{"formula": "Ge₃Sb₄", "sg": "P4̄3m", "xc": "r²SCAN+rVV10", "V/N [Å³/atom]": 29.0}
{"formula": "GaNbMoO₇", "sg": "P1̄", "xc": "r²SCAN+rVV10", "V/N [Å³/atom]": 11.4}
{"formula": "Fe₄Ge₃F₂₄", "sg": "R3̄", "xc": "r²SCAN+U+rVV10", "V/N [Å³/atom]": 11.9}
{"formula": "Sc₂Se₃ (scandium sesquiselenide)", "sg": "Fddd", "xc": "r2SCAN meta-GGA", "V/N [Å³/atom]": 24.3}
{"formula": "BeMnF₆", "sg": "Cc", "xc": "r²SCAN+U", "V/N [Å³/atom]": 11.1}
{"formula": "V₆InSb", "sg": "Pm3̄", "xc": "r2SCAN meta-GGA", "V/N [Å³/atom]": 15.8}
{"formula": "YMoSbO₇", "sg": "P1̄", "xc": "r²SCAN+rVV10", "V/N [Å³/atom]": 12.2}
{"formula": "MgIr₂Si₄O₁₂", "sg": "P1̄", "xc": "r²SCAN+rVV10", "V/N [Å³/atom]": 11.9}
{"formula": "Sr₃Y₂Sb₄", "sg": "Pnma", "xc": "r2SCAN meta-GGA", "V/N [Å³/atom]": 36.2}
{"formula": "Hf₃Mo₂N₃", "sg": "I4/mmm", "xc": "r2SCAN meta-GGA", "V/N [Å³/atom]": 12.8}
{"formula": "FeRu3Os2Al4", "sg": "P4/mmm", "xc": "r2SCAN meta-GGA", "V/N [Å³/atom]": 13.2}
{"formula": "V₂NiCu", "sg": "P4/nmm", "xc": "r2SCAN meta-GGA", "V/N [Å³/atom]": 12.1}